{"compound": "AsVSe4", "space_group": "No. 187", "method": "LDA", "remark": "doubtful", "density of states at the Fermi energy [states/eV per atom]": 0.485}
{"compound": "copper", "system": "+1% strain applied along the [111] axis", "method": "PBEsol", "density of states at the Fermi energy [states/eV per atom]": 0.301, "⟨v_F⟩ [10⁵ m/s]": 10.87, "energy relative to the unstrained structure [meV atom⁻¹]": 0.869, "uniaxial tensile stress (negative in compression) [GPa]": 2.366}
{"compound": "BaSrTa2O6", "space_group": "P4/mmm", "system": "-1.6% uniaxial strain along [100]", "method": "PBEsol", "remark": "doubtful: the k-mesh, or the interpolation on it, may be too coarse", "density of states at the Fermi energy [states/eV per atom]": 0.245}
{"compound": "titanium ditelluride", "space_group": "No. 194", "system": "lattice parameters set to MoTe2 values", "method": "optB88-vdW", "density of states at the Fermi energy [states/eV per atom]": 0.623}
{"compound": "HfWAl", "space_group": "No. 187", "system": "lattice parameters set to TiWAl values", "method": "PW91", "density of states at the Fermi energy [states/eV per atom]": 0.380, "⟨v_F⟩ [10⁵ m/s]": 6.683}
{"compound": "tetramanganese nitride", "space_group": "No. 221", "method": "PBE", "remark": "doubtful", "density of states at the Fermi energy [states/eV per atom]": 1.034, "spin polarization around the Fermi energy [%]": 63.04, "largest local magnetic moment (spin contribution) [μB]": 3.112, "measured": "ordered moment 0.9 μB (for Mn, face-centre site)"}
{"compound": "Ti2TaNbSi2Ge2", "space_group": "No. 25", "method": "r2SCAN+rVV10", "density of states at the Fermi energy [states/eV per atom]": 0.444}
{"compound": "β-BaZn2As2", "space_group": "No. 139", "method": "PBE", "density of states at the Fermi energy [states/eV per atom]": 0.037}
{"compound": "Ti2S3O", "space_group": "No. 38", "system": "+1.6% strain applied along the [010] axis", "method": "LDA", "density of states at the Fermi energy [states/eV per atom]": 0.077, "uniaxial tensile stress (negative in compression) [GPa]": 3.440}
{"compound": "Pd4FePt3", "space_group": "No. 139", "system": "lattice parameters set to Ni4FePt3 values", "method": "PBEsol", "remark": "doubtful", "density of states at the Fermi energy [states/eV per atom]": 1.018, "spin polarization around the Fermi energy [%]": -12.25}
{"compound": "NiNbMo2", "space_group": "No. 225", "system": "lattice parameters set to TiNbMo2 values", "method": "PBE", "density of states at the Fermi energy [states/eV per atom]": 1.773, "G_Hill [GPa]": 30.91, "E_VRH [GPa]": 86.83, "elastic constant C11 [GPa]": 166.2, "elastic constant C12 [GPa]": 144.7, "elastic constant C44 [GPa]": 60.51}
{"compound": "germanium antimonide", "space_group": "No. 194", "method": "PBE", "density of states at the Fermi energy [states/eV per atom]": 0.440, "⟨v_F⟩ [10⁵ m/s]": 8.384}
{"compound": "AlB2-type BaGa2", "space_group": "No. 191", "method": "PBE", "density of states at the Fermi energy [states/eV per atom]": 0.692, "⟨v_F⟩ [10⁵ m/s]": 3.027}
{"compound": "silicon ditelluride", "space_group": "No. 164", "system": "lattice parameters set to VTe2 values", "method": "PBE+D3(BJ)", "density of states at the Fermi energy [states/eV per atom]": 0.444, "⟨v_F⟩ [10⁵ m/s]": 7.490}
{"compound": "nickel disilicide", "space_group": "No. 139", "method": "r²SCAN", "density of states at the Fermi energy [states/eV per atom]": 0.466, "⟨v_F⟩ [10⁵ m/s]": 7.153, "G_Hill [GPa]": 35.37, "E_VRH [GPa]": 98.17, "E − E_fluorite [meV atom⁻¹]": 458.0, "Poisson's ratio (Hill)": 0.388}
{"compound": "Sn4CuAu3", "space_group": "P-3m1", "system": "+2% biaxial strain in the (0001) plane, other dimensions held", "method": "PW91", "density of states at the Fermi energy [states/eV per atom]": 0.363}